Computed values

O vacancy near the amorphous Al2O3/amorphous In3GaZn2O8 interface (2.0 Å from interface 1 in a-Al2O3, coordinated by 2 Al and 1 In) was studied in HSE06 (remark: one site in one model; a metastable level; includes a wider rearrangement of the stack; not converged with the cell's size; this method missed its lab check; includes rebonding), where its vertical transition level relative to the a-In3GaZn2O8 valence band maximum, q = +1 → 0 equals 2.96 eV, its energy gained by relaxing the defect in charge state 0 from the geometry of charge state +1 equals 0.76 eV, its vertical transition level relative to the a-In3GaZn2O8 valence band maximum, q = 0 → +1 equals 0.95 eV, its energy gained by relaxing the defect in charge state +1 from the geometry of charge state 0 equals 1.26 eV and its mass-weighted displacement ΔQ between charge states +1 and 0 equals 4.2 amu^½ Å.
Ag_i point defect near the interface of a-HfO2 on a-In3GaZn2O8 (0.5 Å into the amorphous In3GaZn2O8 from interface 2, bonded to 4 O at charge +3, bonded to 3 O + 1 Zn at charge +1) was studied in HSE06 (remark: one site in one model; the glass itself may hold the carrier; includes a wider rearrangement of the stack; this method missed its lab check; includes rebonding), where its vertical transition level relative to the a-In3GaZn2O8 valence band maximum, q = +2 → +1 equals 2.47 eV, its energy gained by relaxing the defect in charge state +1 from the geometry of charge state +2 equals 1.57 eV and its mass-weighted displacement ΔQ between charge states +2 and +1 equals 10.5 amu^½ Å.